DFT results

Compound	Symmetry	Method	Result
PdTe2	P-3m1	r2SCAN+rVV10	E_exf 38.3 meV Å⁻²; non-dispersion part of the exfoliation energy 18.93 meV Å⁻²
triclinic Mg7Sb10O18Br8	P-1	r2SCAN+U+rVV10	E_exf 17.8 meV Å⁻²
monoclinic VCo2Se3	P2_1/m	r2SCAN+rVV10	E_exf 21.15 meV Å⁻²
rhombohedral Pa2CCl2	R-3m	r2SCAN+D4	E_exf 13.85 meV Å⁻²
hexagonal NbS2	P6_3/mmc	r2SCAN+rVV10	E_exf 24.95 meV Å⁻²
rhombohedral Nd2N	R-3m	r2SCAN+rVV10	E_exf 115.02 meV Å⁻²
GdO(NO3)	Aem2	r2SCAN+rVV10	E_exf 18.32 meV Å⁻²
monoclinic ScAsTe3	P2_1/m	r2SCAN+rVV10	E_exf 18.7 meV Å⁻²; non-dispersion part of the exfoliation energy 4.19 meV Å⁻²